We ran PBEsol on intermetallic Ir4Pd3Au3 (Pmmn) (2 + 2 superlattice) and found that its mean distance from Au to its 12 nearest neighbours is 2.808 Å.